Calculated properties

Within r2SCAN+rVV10, MeOH adsorbed on amorphous HfO2 with 6.7 F per nm² (molecular adsorbate, areal density 0.84 nm⁻²) (remark: one small patch, and a learned potential made the glass; the surface is metastable, as it has a lower form; a bond of the surface opens) is found to have a deformation energy of the surface of 0.33 eV, an adsorbate deformation energy of 0.05 eV, an adsorbate-surface interaction energy E_int at the adsorbed geometry of -1.90 eV, an adsorption energy contribution from nonlocal vdW correlation of -0.17 eV, an adsorption ΔZPE of 0.08 eV and a maximum adsorbate vibrational wavenumber (harmonic approximation) of 3402 1/cm.

An oxygen divacancy (V_O–V_O) in cubic Y2O3 (global-minimum configuration found for each charge state) was studied in HSE06 (remark: the supercell may bias an open shell's anisotropy; not checked against measurements), where its formation enthalpy change ΔH_f of the defect (q = -1, E_F = E_VBM) at -1.5% hydrostatic volumetric strain equals 55 meV, its formation enthalpy change ΔH_f of the defect (q = -1, E_F = E_VBM) at +1.5% hydrostatic volumetric strain equals -65 meV, its ΔE_f at -2% biaxial strain in the (001) plane, lowest-energy defect orientation, q = -1, E_F = E_VBM equals 11 meV, its ΔE_f at +2% biaxial strain in the (001) plane, lowest-energy defect orientation, q = -1, E_F = E_VBM equals -204 meV, its E_form(ε = -1%) − E_form(ε = 0), uniaxial σ ∥ [110], q = -1, E_F = E_V, lowest-energy orientation equals -6 meV and its E_form(ε = +1%) − E_form(ε = 0), uniaxial σ ∥ [110], q = -1, E_F = E_V, lowest-energy orientation equals -36 meV.

Within ωB97M-V//ωB97X-D3(BJ), the gas-phase dissociative ionization e⁻ + AlMe2F → AlMe2⁺ + F + 2 e⁻ (remark: not checked against measurements) is found to have a thermodynamic threshold (T = 0 K) of 12.97 eV.

the oxygen–rubidium neutral-atom pair in isolation (lowest electronic state found, relative to the separated-atom limit) was studied in scalar-relativistic LDA (remark: not checked against measurements), where its pair interaction energy at an interatomic distance of 0.45 Å equals 842.8 eV, its pair interaction energy at an interatomic distance of 0.5 Å equals 625.6 eV, its pair interaction energy at an interatomic distance of 0.6 Å equals 364.0 eV, its pair interaction energy at an interatomic distance of 0.7 Å equals 215.5 eV, its pair interaction energy at an interatomic distance of 0.8 Å equals 125.5 eV and its pair interaction energy at an interatomic distance of 0.9 Å equals 72.35 eV.

Within HSE06 + one-dimensional multiphonon theory, interstitial Ir (Ir_i) in hexagonal GaN (total magnetization (μB): 0 for q = +1, 1 for q = 0) (remark: a lower electronic state was found; from an extrapolated curve; depends on where the coupling is taken; such values missed their lab check badly, and real capture can be far faster) is found to have a direct NMP hole capture cross section, 300 K, charge state 0 of 1.5e-19 cm², a direct NMP hole capture cross section, 150 K, charge state 0 of 7.1e-20 cm², a direct NMP hole capture cross section, 450 K, charge state 0 of 3.7e-19 cm², a direct multiphonon rate coefficient for hole capture at T = 300 K into the defect with initial charge q = 0 of 1.5e-12 cm³/s and a thermal activation energy of σ_p near 300 K, hole capture by the defect in charge state 0 of 0.05 eV.

Within a collision-limit estimate on CCSD(T)//PBE0-D3(BJ) with Lindemann falloff, the gas-phase reaction HMe-amd → CH3NHC(CH3)N + CH3 (HMe-amd: N,N'-dimethylacetamidine) (remark: not checked against measurements) is found to have an upper-limit log10 k (k in s⁻¹) at 300 °C with 100 Pa of N2 as bath gas of -9.9.

Within HSE06 on r2SCAN geometries, an O atom (neighbours Ga at 1.86 Å (which has 4 O), Zn at 1.93 Å (4 O), In at 2.11 Å (4 O); 2.98 Å from the defect) at an O vacancy (charge +1; the missing O was bonded to 1 In and 2 Ga; nearest metals Ga at 1.8 Å, In at 1.9 Å, Ga at 2.8 Å, Ga at 3.2 Å and Ga at 3.6 Å) in amorphous In-Ga-Zn oxide (In:Ga:Zn = 2:3:1) (remark: a learned potential made the glass; this form is never the stable one in HSE06) is found to have a s contribution to the local spin moment in the PAW sphere of 0.006 electrons and an atomic p spin population (PAW sphere) of 0.058 electrons.

Within rev-vdW-DF2, the band of the Ge-B stretch of BH2 bonded to two Ge (mixed with the skeletal bend at Ge bonded to B, Ge and two Si; the lower in wavenumber of 2 such; one mode per cell) at the reacting site after the step BH3(g) + H* → BH2* + H2(g) (at a surface Ge atom next to Ge) on Si(001)-(2×1) surface covered with adsorbed hydrogen (in-plane cell area of 2.4 nm²) (remark: not checked against measurements; the product may have lower forms) is found to have an out-of-plane IR intensity per cell of 0.0 km/mol.